DFT results

Ga-site Bi in free-standing GaSe single layer by r2SCAN+rVV10 (remark: a lower bound, as the guest's own compounds aren't counted; not checked against measurements) → ΔHf(q = 0), Ga-rich, Bi referenced to its elemental solid 2.34 eV, ΔHf(q = 0), Se-rich, Bi referenced to its elemental solid 1.08 eV
atomic H adsorbed on α-cristobalite SiO2(101) with 2.4 OSiMe3 and 2.4 OH per nm², coverage of 0.61 nm⁻² by r2SCAN+rVV10 (remark: one of several forms of this termination; at best metastable, as a reacted form is lower in r2SCAN+rVV10) → net QTAIM charge of the adsorbate 0.02 e, vacuum-level change caused by the adsorbate 0.00 eV, absolute net spin population of the adsorbate from Hirshfeld analysis 0.81 μB
boron phosphide in #216, 3-layer microtwin on (111), upper and lower faces combined by r2SCAN → dilatation normal to the fault plane 0.048 angstrom, −eΔφ across the fault, going toward the cation face (φ = electrostatic potential) -0.092 eV
gaseous RhCp(chd), name: (1,3-cyclohexadiene)(cyclopentadienyl)rhodium by binary-encounter-Bethe (BEB) theory on Hartree-Fock orbitals with an ωB97M-V threshold (remark: not checked against measurements; Hartree-Fock's electronic state may differ from DFT's) → maximum total electron-impact ionization cross section 30.1 Å², electron energy at the ionization cross section maximum 75 eV
the gas-phase dissociation SiMeI2⁺ → SiI2 + CH3⁺ by ωB97M-V//ωB97X-D3(BJ) (remark: not checked against measurements) → D(0 K) 4.88 eV
rutile TiO2 (110) surface after fluorination (5.2 × 10¹⁴ terminal and 5.2 × 10¹⁴ bridging F atoms/cm²), surface O atom (bonded to 3 Ti; 1.9 Å below the surface's top heavy atom; one of 12 alike) by r2SCAN on r2SCAN+rVV10 geometries (remark: one of several forms of this termination; the surface is metastable, as it has a lower form) → ground-state QTAIM charge of O -1.16 e, net Bader charge of the core-ionized oxygen atom, core-hole charge included -0.75 e, CLS_max − CLS_min for O 1s over like atoms (initial state) 0.06 eV
atomic F adsorbed on Si-terminated C49-TiSi2(021) (axes a < c < b) by RPBE//rev-vdW-DF2 (remark: the same calculation in rev-vdW-DF2 missed its lab check) → ΔE_ads (negative for stable adsorption) -4.70 eV, energy of formation from HF(g) and H2(g) -1.02 eV
O vacancy holding two H in amorphous Ga-Zn oxide (Ga:Zn = 1:1) by HSE06 (remark: a learned potential made the glass; not checked against measurements) → std. dev. of ΔEr per H over sites, vacancy filled from H2 gas, charge 0 when empty and 0 when filled, Fermi level at the conduction band minimum 0.27 eV, std. dev. of ΔEr per H over sites, vacancy filled from H2 gas, charge +2 when empty and 0 when filled, Fermi level at the conduction band minimum 0.31 eV
amorphous Si3N4 with 4.3 NH2 and 4.3 NH per 100 Å² of surface, reaction N-H* + HfCp(NMe2)3 → N-Hf(C5H5)(NMe2)2* + HNMe2 (HfCp(NMe2)3 = (cyclopentadienyl)tris(dimethylamido)hafnium) at a full inhibitor layer of butanoic acid (bound by nPrCOOH + NH2* → C4H7O2* + NH3; 4.3 per nm²), surface cell area 1.16 nm² by rev-vdW-DF2//r2SCAN+rVV10 (remark: not checked against measurements; from a constrained structure, not a true saddle; its edge-sharing tetrahedra may be unusually reactive; one patch of a glass that a learned potential made; the slab has a lower form) → ΔETS (vs. separated reactants) 5.10 eV, ETS − EIS, with the adsorbed state as initial state (IS) 5.88 eV, ΔETS, inhibited minus uninhibited surface, each at its best site 5.40 eV
CH3N adsorbed on Al/Co-terminated CoAl(110) by RPBE//rev-vdW-DF2 (remark: the same calculation in rev-vdW-DF2 missed its lab check) → formation energy (gas-phase references: CH4, NH3, H2) 1.08 eV
hydrogen adatom on nickel (111) by RPBE → nearest-neighbour distance to Ni at the saddle point for the most facile hop 1.63 angstrom, transition-state height above the clean surface's topmost atom, for the lowest-barrier hop 1.07 angstrom, net atomic charge from Bader analysis at the saddle of the easiest hop -0.24 e, abs(μ_spin) on the adatom (Hirshfeld, easiest-hop saddle) 0.00 μB
gas-phase reaction Zr(NMe2)4 + H2S → Zr(NMe2)3(SH) + HNMe2 by transition-state theory on ωB97M(2)//PBE0-D3(BJ) (remark: not checked against measurements; the reactants first form a complex; the barrier from the reactants' complex may be much higher) → base-10 logarithm of the per-molecule reaction rate in s⁻¹ at 200 °C and p(co-reactant) = 100 Pa 2.1, base-10 logarithm of the per-molecule reaction rate in s⁻¹ at 300 °C and p(co-reactant) = 100 Pa 2.1, base-10 logarithm of the per-molecule reaction rate in s⁻¹ at 400 °C and p(co-reactant) = 100 Pa 2.2
Ir(111), with a quarter layer of O in fcc hollows (2×2), N atom (in C10H28N5Ta; bonded to H, 2 C and Ta) of reacted Ta(NMe2)5 (split into C10H28N5Ta (on Ir and O) and 2 × H (on Ir)), coverage 0.98 per nm² by r2SCAN ΔSCF on r2SCAN+rVV10 geometries (remark: not checked against measurements; other products may be lower) → N 1s XPS chemical shift vs. the mean for inequivalent N atoms bonded to 2 C and Ta in gas-phase Ta[N(CH3)2]5 (adsorbate-free surface work function added) 2.24 eV, initial-state part of the N 1s shift (relative to N bonded to 2 C and Ta in gaseous Ta(NMe2)5, the mean over its unlike such atoms, after adding the adsorbate-free surface's work function) 3.17 eV, final-state (screening) part of the N 1s shift (relative to N bonded to 2 C and Ta in gaseous Ta(NMe2)5, the mean over its unlike such atoms, after adding the adsorbate-free surface's work function) -0.93 eV
vanadium on W's site beside C on S's site in free-standing monolayer 2H-WS2 by rev-vdW-DF2 (remark: such values missed their lab check) → donor level (0/+) above Ev -0.25 eV, donor level (0/+) below Ec 2.11 eV, position of the +1/0 defect transition level relative to E_vac -6.18 eV, acceptor level (−/0) above Ev 0.65 eV, acceptor level (−/0) below Ec 1.21 eV, position of the 0/-1 defect transition level relative to E_vac -5.28 eV
capture of a free electron by vapor-phase AcOH with dissociation to HOCO⁻ + CH3, parent molecule: acetic acid by r2SCAN-D4//ωB97X-D3(BJ) (remark: not checked against measurements) → Eth (thermochemical, 0 K) 2.50 eV
B33 ZrNi, r2SCAN-relaxed structure, a < c < b by HSE06 + Boltzmann transport with a constant mean free path (remark: not checked against measurements; the lattice has imaginary phonons at 295 K in one or more functionals) → three-axis average of the transverse orbital MR at a field-mean free path product of 100 T nm 0.90 %, three-axis average of the transverse orbital MR at a field-mean free path product of 1000 T nm 28 %, longitudinal orbital MR ratio [ρ(B) − ρ(0)]/ρ(0) at Bℓ = 100 T nm, three-axis mean 0.45 %, longitudinal orbital MR ratio [ρ(B) − ρ(0)]/ρ(0) at Bℓ = 1000 T nm, three-axis mean 12 %